DFT (r2SCAN) run on amorphous In43Sn29Al28 oxide (remark: a learned potential made the glass) finished: dielectric constant κ (static) = 13.398
DFT (r2SCAN) run on a-(SiO₂)₀.₇₆₄(B₂O₃)₀.₁₂₄(MgO)₀.₁₁₂ (remark: a learned potential made the glass) finished: dielectric constant κ (static) = 4.340
DFT (r2SCAN) run on amorphous Ta63Zr26La11 oxide (remark: a learned potential made the glass) finished: dielectric constant κ (static) = 23.210
DFT (r2SCAN) run on a-(ZnO)₀.₅₅₂(SnO₂)₀.₄₀₆(Ga₂O₃)₀.₀₄₂ (remark: a learned potential made the glass) finished: dielectric constant κ (static) = 15.735
DFT (r2SCAN) run on a-Si₆₇C₃₃ (ρ = 2.376 g/cm³) (remark: a learned potential made the glass) finished: dielectric constant κ (static) = 15.550
DFT (r2SCAN) run on a-(In₂O₃)₀.₅₈₇(SnO₂)₀.₃₁₇(SiO₂)₀.₀₉₅ (remark: a learned potential made the glass) finished: dielectric constant κ (static) = 16.801
DFT (r2SCAN) run on a-(SiO₂)₀.₅₂(SrO)₀.₃₅(CaO)₀.₁₃ (remark: a learned potential made the glass) finished: dielectric constant κ (static) = 8.482
DFT (r2SCAN) run on a-TiO₂–SiO₂ (54 mol% TiO₂, 46 mol% SiO₂) (remark: a learned potential made the glass) finished: dielectric constant κ (static) = 10.172
DFT (r2SCAN) run on a-(ZnO)₀.₆₇₈(SnO₂)₀.₂₁₁(In₂O₃)₀.₀₆₁(Ga₂O₃)₀.₀₅ (remark: a learned potential made the glass) finished: dielectric constant κ (static) = 12.897
DFT (r2SCAN) run on a-Al₀.₅₈Sr₀.₄₂O₀.₆₂N₀.₄₅ (remark: a learned potential made the glass) finished: dielectric constant κ (static) = 12.334
DFT (r2SCAN) run on a-HfO₂-ZrO₂ (molar ratio 53:47) (remark: a learned potential made the glass) finished: dielectric constant κ (static) = 21.931
DFT (r2SCAN) run on amorphous Zn80Sn20 oxide (remark: a learned potential made the glass) finished: dielectric constant κ (static) = 13.803
DFT (r2SCAN) run on a-(HfO₂)₀.₇₀₁(La₂O₃)₀.₂₉₉ (remark: a learned potential made the glass) finished: dielectric constant κ (static) = 22.331
DFT (r2SCAN) run on amorphous Si28Te72 (remark: a learned potential made the glass) finished: dielectric constant κ (static) = 10.581
DFT (r2SCAN) run on a-(HfO₂)₀.₇₀₁(Al₂O₃)₀.₂₉₉ (remark: a learned potential made the glass) finished: dielectric constant κ (static) = 13.939
DFT (r2SCAN) run on amorphous Si53H47 at 1.778 g/cm³ (remark: a learned potential made the glass) finished: dielectric constant κ (static) = 8.285
DFT (r2SCAN) run on amorphous Ge22Sb18Te45Se15 (remark: a learned potential made the glass) finished: dielectric constant κ (static) = 30.875
DFT (r2SCAN) run on a-Ge₅₀As₁₄Te₂₆Se₁₀ (at.%) (remark: a learned potential made the glass) finished: dielectric constant κ (static) = 25.076
DFT (r2SCAN) run on amorphous Zr88Si12 oxide (remark: a learned potential made the glass) finished: dielectric constant κ (static) = 22.782
DFT (r2SCAN) run on a-(ZnO)₀.₆₄(MgO)₀.₃(SnO₂)₀.₀₆ (remark: a learned potential made the glass) finished: dielectric constant κ (static) = 11.944
DFT (r2SCAN) run on a-(Al₂O₃)₀.₄₃₇(SiO₂)₀.₄₁₃(B₂O₃)₀.₁₅₁ (remark: a learned potential made the glass) finished: dielectric constant κ (static) = 6.233
DFT (r2SCAN) run on a-Si₀.₉₅Mg₀.₀₅O₀.₀₇N₁.₂₆ (remark: a learned potential made the glass) finished: dielectric constant κ (static) = 8.334
DFT (r2SCAN) run on a-Si₀.₆₈Mg₀.₂₆B₀.₀₆O₀.₄₅N₀.₈₄ (remark: a learned potential made the glass) finished: dielectric constant κ (static) = 8.136
DFT (r2SCAN) run on a-Si₀.₇₃Al₀.₂₇O₁.₀₁N₀.₅₇ (remark: a learned potential made the glass) finished: dielectric constant κ (static) = 6.527
r2SCAN+rVV10 run on amorphous Si15As5Te50S30 (remark: a learned potential made the glass; the alloy has partly unmixed) finished: static dielectric constant κ = 19.9
DFT (r2SCAN) run on a-Ge₂₃Te₃₀Se₄₇ (at.%) (remark: a learned potential made the glass) finished: dielectric constant κ (static) = 13.109
DFT (r2SCAN) run on a-Si₀.₇Sr₀.₂₁Al₀.₀₉O₀.₆₈N₀.₇₁ (remark: a learned potential made the glass) finished: dielectric constant κ (static) = 9.809
DFT (r2SCAN) run on amorphous Ta51Hf49 oxide (remark: a learned potential made the glass) finished: dielectric constant κ (static) = 19.607
DFT (r2SCAN) run on amorphous Si53B22Ca18Y7 oxynitride with 30% N (remark: a learned potential made the glass) finished: dielectric constant κ (static) = 8.884
DFT (r2SCAN) run on a-(SiO₂)₀.₈₃₅(B₂O₃)₀.₀₉₉(TiO₂)₀.₀₆₆ (remark: a learned potential made the glass) finished: dielectric constant κ (static) = 3.781
DFT (r2SCAN) run on a-(HfO₂)₀.₈₉₅(Y₂O₃)₀.₁₀₅ (remark: a learned potential made the glass) finished: dielectric constant κ (static) = 18.820
DFT (r2SCAN) run on a-(SnO₂)₀.₇₆₅(In₂O₃)₀.₁₃(Al₂O₃)₀.₁₀₅ (remark: a learned potential made the glass) finished: dielectric constant κ (static) = 15.480